Calculated properties

ordered Rb1.5KLi0.5As in R-3m, lattice parameters set to Rb3K2LiSb2 values by AM05 → theoretical bandgap energy 0.15 eV
Fe5Ge in P-3m1, FM by mBEEF → theoretical bandgap energy 0.00 eV
C4H10O in P1 by DD-PBE0 → theoretical bandgap energy 10.09 eV
CTe2 in R-3m by GLLB-SC → theoretical bandgap energy 1.96 eV
Ta2Sn2S7Se in P3m1, at 0.5 GPa by DFT (LDA) → theoretical bandgap energy 0.00 eV
BaCs2F4 in I4/mmm, lattice parameters set to Cs2SrF4 values by DFT-PBEsol → theoretical bandgap energy 5.33 eV
CaSbAsO6 in P312 by HSE12 → theoretical bandgap energy 5.63 eV
GaY2Sc2Sb5 in R-3m by DFT-HSE06 → theoretical bandgap energy 0.00 eV
WCd3N4 in I-42m by DFT-HSE06 → theoretical bandgap energy 2.11 eV
InKI3 in R-3 by N12 → theoretical bandgap energy 0.81 eV
GeSi5 in C222, +1.5% (001) biaxial strain by SG4 → theoretical bandgap energy 0.16 eV
NaLaIn2I6 in R3, -4.5% uniaxial strain along [0001], other dimensions held by DFT-HSE06 → theoretical bandgap energy 3.40 eV
SnCr3 in Pm-3n by PBEsol+DMFT → theoretical bandgap energy 0.00 eV
ordered WSe1.25Te0.75 in Cm, +3.6% strain along the [010] axis, no transverse cell relaxation by rev-vdW-DF2 → theoretical bandgap energy 0.78 eV
ScGe2BiTe5 in R3m by HSE03 → theoretical bandgap energy 0.17 eV
Cd5HgS3Te3 in Cm, -1.6% biaxial strain in the (001) plane by M06-SX → theoretical bandgap energy 1.11 eV